Compound & Symmetry & System & Functional & Result \\
\hline
WPtCd & P4/nmm & -1.5% isotropic strain within the (001) plane & DFT-PBEsol & near-Fermi-level density of states (DOS, window half-width ≈ 0.2 eV) 0.415 states/eV per atom; strain-induced change in total energy 9.670 meV/atom; mean biaxial stress (tension positive) -6.245 GPa \\
LaIn & Cmcm & - & DFT-HSE06 & near-Fermi-level density of states (DOS, window half-width ≈ 0.2 eV) 0.712 states/eV per atom; mean carrier speed at the Fermi energy 2.474 10⁵ m/s \\
VNi2 & Immm & constrained to the MoNi2 lattice & vdW-DF-C09 & near-Fermi-level density of states (DOS, window half-width ≈ 0.2 eV) 0.967 states/eV per atom; mean carrier speed at the Fermi energy 3.128 10⁵ m/s \\
ordered In0.5Ga1.5NAs & R3m & - & DFT-HSE06 & near-Fermi-level density of states (DOS, window half-width ≈ 0.2 eV) 0.111 states/eV per atom \\